Calculated properties

1. Ta₂O₅ (tantalum pentoxide) in I4/mmm, at 4.5 GPa: PBE (V − V0)/V0 -3.046 %
2. WMoS2Te2 in P-6m2, at 6 GPa: PBE+D3(BJ) (V − V0)/V0 -7.968 %
3. alpha-quartz silica, at 3 GPa: PBEsol (V − V0)/V0 -7.531 %
4. AgBSi in P6₃/mmc, at 2.5 GPa: PBEsol (V − V0)/V0 -2.136 %
5. PbGe₂C in P3m1, at 6 GPa: r2SCAN+rVV10 (V − V0)/V0 -6.525 %
6. ordered Na₀.₅Li₀.₅AsF₆ in R3̄m, at 1.5 GPa: PBE (V − V0)/V0 -4.716 %
7. ordered Cd₀.₅Zn₀.₅O in P3m1, at 5 GPa: PBEsol (V − V0)/V0 -3.895 %
8. PbSiP₂ in P3m1, at 2 GPa: PBE+D3(BJ) (V − V0)/V0 -5.278 %
9. CoRuSi₄ in P4/mmm, at 16 GPa: PBE (V − V0)/V0 -7.360 %
10. ordered PbZr₀.₅Ti₀.₅O₃ in P4/mmm, at 9 GPa: r²SCAN (V − V0)/V0 -4.487 %
11. ordered W₀.₅Mo₀.₅TaS₄ in P3m1, at 1 GPa: PBE+D3(BJ) (V − V0)/V0 -1.836 %
12. SnTiCa₂O₆ in P4/mmm, at 9 GPa: r²SCAN (V − V0)/V0 -4.378 %
13. xenotime-type lutetium phosphate, at 15 GPa: PBEsol (V − V0)/V0 -7.553 %
14. GeBiSbTe₄ in I4̄m2, at 1 GPa: PBE (V − V0)/V0 -2.400 %
15. Li₆CSe in P6̄m2, at 6 GPa: r²SCAN (V − V0)/V0 -11.25 %
16. Ni4Ag5Sn3 in P3m1, at 3 GPa: PBEsol (V − V0)/V0 -2.174 %
17. PbCdS₂ in P4/mmm, at 2 GPa: PBE (V − V0)/V0 -3.179 %
18. WTaS₂Se₂ in P3m1, at 4 GPa: PBE+D3(BJ) (V − V0)/V0 -5.891 %
19. InPdLaO₄ in I4mm, at 8 GPa: PBE (V − V0)/V0 -5.520 %
20. Al₂Ga₅SbAs₆ in R3m, at 2 GPa: PBEsol (V − V0)/V0 -2.797 %
21. GaP (gallium phosphide) in R3̄m, at 4 GPa: LDA (V − V0)/V0 -4.253 %
22. MoRuCN in P6̄m2, at 4 GPa: PBEsol (V − V0)/V0 -1.122 %
23. Li₅NCl₂ in R3̄m, at 3 GPa: PBEsol (V − V0)/V0 -6.347 %
24. Al₂ZnSiO₆ in P3̄m1, at 4.5 GPa: PBE+D3(BJ) (V − V0)/V0 -5.145 %